amorphous InGaZnO4 of low density (5.53 g/cm³), In atom (bonded to 6 O at 2.12 to 2.23 Å), defect-free, quenched sample 5 by LAK on r2SCAN geometries (remark: such values missed their lab check, which had only other elements; a learned potential made the glass) => quadrupole coupling C_Q of ¹¹⁵In 139 MHz